HSE06 gives an Au$_\text{Si}$-B$_\text{Si}$ pair in diamond cubic silicon in Fd-3m, #227 (charge +1, spin 1/2, about C3v symmetry, nucleus: Si with 3 Si at 2.35 to 2.37 Å and 1 Au at 2.51 Å, 4.09 Å from the atom with the most spin, mean of 3 alike) (remark: sensitive to the k-mesh; rough, as it's sensitive to the k-mesh; the isotropic part lacks core polarization) a Fermi-contact hyperfine coupling a for silicon-29 of -13.8 MHz and an A$_{dip}$(²⁹Si) (A∥ = A$_{iso}$ + 2A_dip) of -4.50 MHz.
transition-state theory on r²SCAN+rVV10 predicts that MoO2Cl2 adsorbed on a full inhibitor layer of 1,2,4-triazole (bound by triazole → C2H3N3*; 2.6 per nm²), less one molecule per cell, on bare Mo(110) surface (1.54 nm² supercell, gas pressure 10 Pa) (remark: not checked against measurements; with estimated vibrations) has a log10 θ$_{eq}$ of the intact molecule at 400 °C, neglecting reactions of 0.0.
B2GP-PLYP-D3(BJ)//ωB97X-D3(BJ) predicts that the gas-phase dissociative ionization e⁻ + SiMe3(NHMe) → SiMe3⁺ + NHMe + 2 e⁻ (remark: not checked against measurements) has a thermochemical threshold E$_{th}$(0 K) of 10.47 eV.
harmonic transition-state theory on r²SCAN+rVV10//rev-vdW-DF2 gives the reaction SiI3OC(CH3)(CHC(CH3)(O))* → acac* + SiI3* on Si-terminated MnP-type RhSi(011) (axes b < a < c) (acac: acetylacetonate) (remark: the same calculation in rev-vdW-DF2 missed its lab check on barriers; a lower, chelated state may have been missed; only an estimate, as no saddle converged; a reactant or product has no intact minimum; further bonds break past the saddle) a base-10 logarithm of the forward reaction rate constant in s⁻¹ at 200 °C of 4.9, a base-10 logarithm of the forward reaction rate constant in s⁻¹ at 300 °C of 6.2 and a base-10 logarithm of the forward reaction rate constant in s⁻¹ at 400 °C of 7.1.
B2GP-PLYP-D3(BJ)//ωB97X-D3(BJ) predicts that the SiH$_{2}$I⁺ + H + 2e⁻ channel in electron ionization of gaseous SiH$_{3}$I (remark: not checked against measurements) has a thermochemical threshold E$_{th}$(0 K) of 11.29 eV.
B3LYP-D4/C-PCM with 12 explicit outer waters gives [Ni(C$_{5}$H$_{7}$O$_{2}$)(OH)(H$_{2}$O)$_{3}$]⁰(aq) (octahedral, triplet, ligand bound by 2 carbonyl O; ligand, in any protonation state: acetylacetonate) a mean bond length from Ni to the ligand's carbonyl O of 2.053 Å, an average Ni–O(hydroxide) bond length of 2.044 Å, an average Ni–O$_{w}$ bond distance of 2.145 Å, a H-bond count with outer waters (solute as donor) of 6 and a no. of H-bonds accepted from outer H₂O of 7.
harmonic transition-state theory on optB88-vdW//rev-vdW-DF2 gives the bond scission of adsorbed CHNHCHC that gives CCHNHC* and H* on nickel (111) (remark: the same calculation in rev-vdW-DF2 missed its lab check on barriers) a base-10 logarithm of the forward reaction rate constant in s⁻¹ at 200 °C of 8.9, a base-10 logarithm of the forward reaction rate constant in s⁻¹ at 300 °C of 9.7, a base-10 logarithm of the forward reaction rate constant in s⁻¹ at 400 °C of 10.2 and a lg(k$_{rev}$/s⁻¹) at 300 °C, site-normalised, unit coverages of 6.7.
r2SCAN predicts that a P$_\text{Si}$-H$_\text{i}$ pair in hafnium silicate in I4$_{1}$/amd, #141 (charge 0, Cs symmetry, atom: the defect's P, with 1 H and 4 O as neighbours) has a maximum eigenvalue of the atom's 3×3 on-site Hessian block (all other atoms frozen) of 53.8 eV/Å², a second-largest eigenvalue of the single-atom Hessian (all other atoms frozen) of 47.6 eV/Å² and an on-site IFC (softest axis, other atoms fixed) of 42.4 eV/Å².
PBEsol on rescaled r²SCAN geometries (VASP) gives Mg on Sc's site at the antiphase boundary on (111) in Al3Sc in Pm-3m (with a shift of 1/2[1-10]) (remark: not checked against measurements; the reference site may not be converged) an E$_{seg}$ at the site nearest the fault plane, negative for binding of -0.485 eV.
DD-r²SCAN predicts that Ni$_\text{C}$ in diamond (carbon) (charge-state-specific ground-state geometry) has a lowest eigenvalue of the elastic dipole tensor in charge state +1, with the Fermi level at the VBM (positive for lattice expansion) of 17.1 eV, an intermediate principal double-force moment of the defect (elastic dipole, positive = expansive), charge +1, Fermi level at the top of the valence band of 17.3 eV and a P$_{1}$ in the +1 charge state for E$_{F}$ = E$_{v}$ (elastic dipole principal values ordered P$_{1}$ ≥ P$_{2}$ ≥ P$_{3}$, positive for dilatation of the crystal) of 32.7 eV.
r2SCAN gives oxygen vacancy (V_O) in amorphous indium zinc oxide with In:Zn = 2:1 (mean value for oxygen sites that each bond to 4 zinc atoms) (remark: a learned potential made the glass; not checked against measurements) a site energy relative to the O-site mean in charge state +2 of 0.01 eV.
r2SCAN predicts that a Zn atom (bonded to 4 O; 3.18 Å from the defect) at interstitial H (charge -1; as H on metal; nearest metals Ga at 1.6 Å, In at 2.2 Å, Zn at 3.2 Å, Zn at 3.3 Å and Zn at 3.3 Å) in a-In–Ga–Zn–O with cation ratio In:Ga:Zn = 3:1:2 (remark: such values missed their lab check; a learned potential made the glass; usually not the lowest form at this charge) has a ⁶⁷Zn C_Q of -7.3 MHz and a quadrupolar asymmetry parameter η$_{Q}$ of 0.52.